Computed values

| Formula | Space group | Functional | 4p-projected electron count per Se site in the occupied bands | Band center ε_4p − E_VBM of occupied Se states [eV] |
|---|---|---|---|---|
| Tl2Cu2Hf3Se8 | C2/m | r2SCAN+rVV10 | 4.6 | -3.12 |